Calculated properties

| formula | space group | system | method | remark | result |
|---|---|---|---|---|---|
| wurtzite ZnO with 16.7% Na and 16.7% Al on the cation sublattice | - | stress-free, one quasi-random Zn32Na8Al8O48 cell, single domain | DFT (PBEsol) | not checked against measurements; the gap is narrow, which makes responses unsure | piezoelectric constant e33 1.09 C/m²; piezoelectric constant e31 -0.51 C/m²; piezoelectric constant e15 -0.42 C/m²; piezoelectric constant e31,f of a clamped film -1.09 C/m² |
| Si-Si bond cleavage in SiH2(OH)-SiH(SiH3)2 (a cluster model of silicon) by HF in aqueous solution | - | 3 further explicit waters, etchant at 1 mol/L, associative path | ωB97M-V/SMD//B3LYP-D4 | this method missed its lab check | Gibbs energy of the product complex relative to the separated reactants (25 °C) -90.9 kJ/mol |
| BN | F-43m | O on N's site next to a vacancy of B, in its lowest form at each charge | r2SCAN meta-GGA | not checked against measurements | transition level above valence band (0/-1) 1.71 eV; pressure coefficient of the transition level's height above the valence band (0/-1) 2 meV/GPa; pressure coefficient of the transition level's depth below the conduction band (0/-1) 1 meV/GPa |
| Sb-doped wurtzite GaN with Sb on 8.33% of cation sites | - | stress-free, one quasi-random Ga44Sb4N48 cell, single domain | r2SCAN+rVV10 | - | clamped-ion piezoelectric constant e33 -0.95 C/m²; internal-strain part of the piezoelectric constant e33 1.11 C/m²; clamped-ion elastic constant C33 421 GPa |